DFT results

Calculations on SrPt3Si2 (P6/mmm) with optB88-vdW (remark: doubtful) yield a D(E) averaged from about 0.2 eV below to about 0.2 eV above EF of 0.495 states/eV per atom.
With SCAN, we obtain for L11 PtCu (R-3m) (+4.5% biaxial strain in the (11-20) plane, other dimensions held) a D(E) averaged from about 0.2 eV below to about 0.2 eV above EF of 0.446 states/eV per atom and an avg. Fermi velocity vF of 7.348 10⁵ m/s.
Calculations on Pb2SiGe2 (Cm) with BLYP yield a D(E) averaged from about 0.2 eV below to about 0.2 eV above EF of 0.165 states/eV per atom.
Calculations on Al1 Au1 Hf1 (#194) with hybrid DFT (HSE06) yield a D(E) averaged from about 0.2 eV below to about 0.2 eV above EF of 0.418 states/eV per atom, a Voigt–Reuss–Hill shear modulus of 74.89 GPa, an isotropic Young's modulus in the Voigt–Reuss–Hill (VRH) scheme of 191.3 GPa, a C11 of 262.5 GPa, a C12 of 93.46 GPa and a C13 of 104.7 GPa.
Calculations on Cu2 Ge1 La1 Si1 (#107) with r2SCAN+rVV10 yield a D(E) averaged from about 0.2 eV below to about 0.2 eV above EF of 0.273 states/eV per atom.
With r2SCAN+SOC, we obtain for CaCu2Al3 (P6/mmm) a D(E) averaged from about 0.2 eV below to about 0.2 eV above EF of 0.253 states/eV per atom.
With DFT (PBEsol), we obtain for ordered ScZn0.75Mg0.25 (#166) a D(E) averaged from about 0.2 eV below to about 0.2 eV above EF of 0.974 states/eV per atom, a Voigt–Reuss–Hill shear modulus of 41.41 GPa, an isotropic Young's modulus in the Voigt–Reuss–Hill (VRH) scheme of 104.6 GPa, a C11 of 144.9 GPa, a C12 of 46.75 GPa and a C13 of 28.38 GPa.
Calculations on Al2 C2 Ti3 V1 (#156) with r2SCAN+SOC (remark: doubtful: the average over energy may be far from the value at the Fermi level itself, and can even change the other way) yield a D(E) averaged from about 0.2 eV below to about 0.2 eV above EF of 0.408 states/eV per atom.